Simulation summary

According to rev-vdW-DF2, the reaction Al(dmap)(CH3)2* → Al(dmap)(CH3)* + CH3* on Al-terminated θ-CuAl2(001) precovered with 3.3 dmap per nm² (1.83 nm² cell, dmap: 1-dimethylamino-2-propoxide) (remark: the surface itself rearranges; the layer rearranges into a higher form than its reference, and a lower one may exist) has a transition-state Al–C bond length for the bond being broken of 2.55 Å, an abs(ν_imag) at the TS, rigid slab of 77 cm⁻¹ and a ZPE difference between transition state and initial state of -0.01 eV.
According to rev-vdW-DF2, the reaction Al(C2H5)3* → Al(C2H5)2* + C2H5* on Al/Ni-terminated NiAl(110) precovered with 2.4 dmap per nm² (1.64 nm² cell, dmap: 1-dimethylamino-2-propoxide) (remark: the layer has a lower arrangement that the search missed; the saddle has no imaginary mode on a rigid slab) has a transition-state Al–C bond length for the bond being broken of 2.60 Å, a net charge on the adsorbate at the saddle point (Bader partitioning) of 0.12 e and a ZPE difference between transition state and initial state of 0.06 eV.